Computed values

When Ac2SeSF2 (space group P-3m1) is calculated with DFT (r2SCAN), the mean electron mass is 0.41 electron masses.
When Ba2SrAs4 (space group Fdd2) is calculated with r²SCAN+rVV10 shifted to the HSE06 gap, the theoretical onset above band gap is 0.25 eV, the onset of direct absorption at 10 per μm is 1.79 eV, the direct absorption at 589 nm is 16 per μm and the efficiency of an ideal solar cell 0.5 μm thick by direct absorption is 26.7 %.
We ran DFT (r2SCAN) on MoRhP2 (space group P63/mmc) and found that its wavelength (dip in reflectance) is 650 nm and its reflectance (dip in reflectance) is 48 %.
We ran r²SCAN+rVV10 on C20H16MnN6O10 (space group P-1) and found that its volume is 9.3 Å³ per atom.
We ran r²SCAN+rVV10 on Sr2AgAuBi2 (space group P-6m2) and found that its states at the Fermi level per eV per atom of its element (Sr 4d) is 0.017, its states at the Fermi level per eV per atom of its element (Ag 4d) is 0.006, its states at the Fermi level per eV per atom of its element (Au 5d) is 0.016, its states at the Fermi level per eV per atom of its element (Bi 6s) is 0.006 and its states at the Fermi level per eV per atom of its element (Bi 6p) is 0.054.
When SrNiIrAl5 (space group Imm2) is calculated with DFT (r2SCAN), the elastic constant (C44) is 36.9 GPa, the elastic constant (C55) is 51.1 GPa and the elastic constant (C66) is 73.3 GPa.
When Sr2MgCu (space group Amm2) is calculated with DFT (r2SCAN), the electrons per atom (filled shells, Cu 3d) is 9.9 and the band centre from the Fermi level (filled shells, Cu 3d) is -2.74 eV.
When double perovskite LiSm2OsO6 is calculated with DFT (r2SCAN), the mean spins with what they induce (Os) is 3 μB.